DFT results

crystal  case  method  Bader charge of reacting Ga (TS) [e]  Bader charge of reacting N (TS) [e]  Bader charge of reacting H (TS) [e]  Bader charge of reacting C (TS) [e]
otherwise clean GaN(10-10)  reaction CH3* + H* → CH4(g) (recombinative desorption) at two bonded surface atoms (Ga-CH3 and N-H), 1.32 nm² cell  r2SCAN+rVV10  1.65  -1.62  0.35  -0.47